First-principles data

CuNaF$_2$ [R-3m] by PBEsol -> formation energy -1.9 eV/atom
CuRh [Pm-3m] by HSE12 -> magnetization M 0.6 μ_B/atom
SiCl$_3$ [R-3], at 8 GPa by r²SCAN+D3(BJ) (remark: without LO-TO splitting) -> highest phonon wavenumber at q = 0 (without LO–TO splitting) 668 cm⁻¹
MgNa$_2$SiTe$_4$ [I-42m], at the lattice parameters of Na$_2$MgSiSe$_4$ by HSE06 -> lowest Γ-point phonon frequency excluding acoustic modes (imaginary reported as negative) 68.13 cm⁻¹